First-principles data

N on O's site near the interface of amorphous Al2O3 on amorphous InGaZn4O7, 0.3 Å into the amorphous Al2O3 from interface 1, at a site bonded to 1 Al + 1 Ga + 2 Zn by hybrid DFT (HSE06) (remark: one site in one model; the glass itself may hold the carrier; includes a wider rearrangement of the stack; not converged with the cell's size; an unsure charge correction; this method missed its lab check) => (+5/+4) charge transition level above the VBM of amorphous InGaZn4O7 0.83 eV, (+5/+4) charge transition level below the CBM of amorphous InGaZn4O7 1.64 eV, (+5/+4) charge transition level above the VBM of amorphous Al2O3 0.70 eV, (+5/+4) charge transition level below the CBM of amorphous Al2O3 4.74 eV
interstitial In near the a-HfO2/a-InGaZn4O7 interface, d = 0.4 Å from interface 1 into a-HfO2, bonding: 4 O (q = +3), 3 O (q = +1) by TASK (remark: one site in one model; one charge is only metastable; includes a wider rearrangement of the stack; the defect moves or rebonds away from this site; not converged with the cell's size; its depth differs with its charge; the same calculation in HSE06 missed its lab check) => (+3/+2) charge transition level above the VBM of amorphous InGaZn4O7 3.36 eV, (+3/+1) charge transition level above the VBM of amorphous InGaZn4O7 2.77 eV